glassy InGaZnO4, reaction Zn-O + H2 → Zn-H + H-O of one molecule with one Zn-O bond, at one 2.05 Å bond picked as typical, with the attacked Zn bonded to 5 O, and the leaving O to 2 In and 2 Zn at angles of 94°, 101° and 118° to the bond by r2SCAN+rVV10 (remark: a learned potential made the glass; other bonds change too; reducing the cations instead may be far more favourable) → ΔZPE of reaction (vs. free molecule + bare glass) 0.20 eV
InN, substitutional Pt impurity at the In site, with the pure elements as reservoirs by HSE06 (remark: an unsure finite-size correction; a lower state may be missing; a hybrid suits this metal reservoir poorly; not checked against measurements) → ΔHf (EF = E_VBM + Eg/2) 3.50 eV, ground-state defect charge for EF − EV = Eg/2 2 e, formation energy at the VBM for charge state +3 2.61 eV, formation energy at the VBM for charge state +2 2.82 eV
amorphous In-Ga oxide (In:Ga = 1:2), O atom (bonded to 3 In and 1 Ga; 3.74 Å from the defect) at interstitial H (charge -1; as H on metal; nearest metals Ga at 1.5 Å, Ga at 1.9 Å, Ga at 2.8 Å, In at 3.0 Å and Ga at 3.1 Å) by r2SCAN (remark: not checked against measurements; a learned potential made the glass; usually not the lowest form at this charge; without the cell's charged background, about 0.2 eV higher per unit of positive charge; with the core hole its sign may differ) → initial-state O 1s core-level shift (CLS) from the mean O binding energy in the defect-free film -0.22 eV, O 1s binding energy shift in the initial-state approximation, relative to the same atom without the defect -0.08 eV
HfB2 (space group P6/mmm), Cr migration by the vacancy mechanism, on Hf's site, paired with a vacancy of Hf by r2SCAN (remark: not checked against measurements; activation energies built on it missed their lab check) → migration barrier within the (001) plane 5.61 eV, upper bound on the migration barrier for three-dimensional diffusion 8.80 eV, highest saddle-point energy for solute jumps, relative to the most stable solute–vacancy pair 3.38 eV
α-cristobalite SiO2(101) with 4.9 single silanols per nm², etch step (*CH2)SiF(CH3)2 + H2O(g) → *CH3 + SiF(CH3)2(OH)(g) (H2O breaking the last Si-C back bond), 1.63 nm² cell by r2SCAN+rVV10 (remark: not checked against measurements) → adsorption energy ΔE_ads of the unreacted species (more negative = more strongly bound) -0.64 eV, energy of reaction for infinitely separated reactants and products -0.60 eV, reaction energy from separated reactants to separated products at the most favorable site found -0.67 eV, energy of the adsorbed products relative to the separated reactants -1.28 eV, energy required to desorb the volatile reaction product 0.67 eV
an O vacancy near the interface of orthorhombic Hf0.5Zr0.5O2(100) on amorphous Al2O3, 5.9 Å into the orthorhombic Hf0.5Zr0.5O2 from interface 1, at a site bonded to 1 Hf + 2 Zr, Fermi level at the VBM of orthorhombic Hf0.5Zr0.5O2, against O2 molecules by HSE06 (remark: one site in one model; the defect moves or rebonds away from this site; not checked against measurements) → ΔHf (q = +2) -2.61 eV
zinc-blende BN, pair made of a H interstitial and a substitutional Be impurity at the B site, charge 0, Cs symmetry by r2SCAN → bond length r(H–N) in the defect centre 1.016 angstrom, H···N distance from the defect H atom to the nearest acceptor it points toward 1.713 angstrom, bond length r(Be–H) in the defect centre 1.399 angstrom, total spin magnetic moment 0 μ_B
reaction CH2C* → CH2* + C* on theta-CuAl2(101) with mixed Al/Cu termination by RPBE//rev-vdW-DF2 (remark: the surface itself rearranges) → activation barrier relative to the adsorbed reactant 1.83 eV